{"compound": "Ca2CuAuP2", "space_group": "P-6m2", "method": "DFT (r2SCAN)", "ρλ product along the least favorable axis [×10⁻¹⁶ Ω m²]": 265}
{"compound": "orthorhombic V-Cr-Ru compound VCr2Ru5", "space_group": "Fmm2", "method": "DFT (r2SCAN)", "ρλ product along the least favorable axis [×10⁻¹⁶ Ω m²]": 12.5}
{"compound": "tetragonal Cu-Ni-Al compound Cu2NiAl", "space_group": "P4/mmm", "method": "DFT (r2SCAN)", "ρλ product along the least favorable axis [×10⁻¹⁶ Ω m²]": 8.73}
{"compound": "monoclinic Nb2Co3B2 (niobium cobalt boride)", "space_group": "C2/m", "method": "DFT (r2SCAN)", "ρλ product along the least favorable axis [×10⁻¹⁶ Ω m²]": 20.3}
{"compound": "ScCrP", "space_group": "P-62m", "method": "DFT (r2SCAN)", "ρλ product along the least favorable axis [×10⁻¹⁶ Ω m²]": 86.7}
{"compound": "tetragonal LaZnSi2 (lanthanum zinc silicide)", "space_group": "I4_1/amd", "method": "DFT (r2SCAN)", "ρλ product along the least favorable axis [×10⁻¹⁶ Ω m²]": 39.0}
{"compound": "tetragonal La-Mg-Ag compound La3Mg2Ag", "space_group": "P4/mmm", "method": "DFT (r2SCAN)", "ρλ product along the least favorable axis [×10⁻¹⁶ Ω m²]": 28.0, "spin polarization P of the electric current [%]": -4}
{"compound": "monoclinic Sc2IrGe3 (scandium iridium germanide)", "space_group": "Cm", "method": "DFT (r2SCAN)", "ρλ product along the least favorable axis [×10⁻¹⁶ Ω m²]": 25.4}